{"formula": "ScHfTe4", "sg": "P2/m, No. 10", "case": "nanosheet, 1 layer", "xc": "r2SCAN", "remark": "doubtful: it includes the strain energy of another functional's geometry", "E_f [eV/atom]": -1.02}
{"formula": "MgRuCoSi", "sg": "F-43m", "case": "(110) surface, 10.3 Å film", "xc": "HSE06", "theoretical E_gap [eV]": 0.00}
{"formula": "Hf3AlC2 MAX phase", "sg": "P63/mmc, No. 194", "xc": "r2SCAN+rVV10", "near-Fermi-level density of states (DOS, window half-width ≈ 0.4 eV) [states/eV per atom]": 0.229}
{"formula": "InAl2P2Sb", "sg": "Imm2, No. 44", "xc": "PET-OMat-S (machine-learned potential)", "frequency of the lowest Γ-point optical mode (negative values denote imaginary frequencies) [cm⁻¹]": 56.05}